First-principles data

crystal & system & method & remark & FS energy vs. bare neutral DB, H$_{2}$(g) and a hole at the In$_{0.5}$Ga$_{0.5}$As VB edge [eV] \\
\hline
near-interface Ga dangling bond backed by three As, Al$_{2}$O$_{3}$ on In$_{0.5}$Ga$_{0.5}$As(110) & 1.2 Å into the In0.5Ga0.5As from interface 1, the upper (110) face of In0.5Ga0.5As against Al2O3, total charge +1, reaction: Ga-H + H on an anion → bare Ga + H2 & HSE06 & one path at one site in one model; an end point may not be fully relaxed; the products have a lower arrangement; not checked against measurements & -0.60 \\